amorphous InGaZnO4 of low density (5.24 g/cm³), O atom (bonded to 1 In, 1 Ga and 2 Zn; 3.17 Å from the defect) at an O vacancy holding one H (charge -1; as H on metal; the missing O was bonded to 2 In and 1 Zn; nearest metals In at 1.6 Å, In at 1.8 Å, Zn at 2.2 Å, Zn at 2.6 Å and In at 3.4 Å) by HSE06 on r²SCAN geometries (remark: such values missed their lab check; a learned potential made the glass; metals trap two of the electrons, and in HSE06 such forms are almost never as stable as charge +1) → electric quadrupole coupling constant C_Q of the O-17 nucleus 3.26 MHz